Calculated properties

r²SCAN+rVV10 run on monoclinic (P21/c) ZrO2 with Tm on 12.5% of the cation sites and compensating vacancies on 3.12% of the O sites, stress-free, one quasi-random Zr28Tm4O62 cell finished: mean Born effective charge of Tm = 3.87 e, mean Born effective charge of Zr = 5.21 e, mean Born effective charge of O = -2.60 e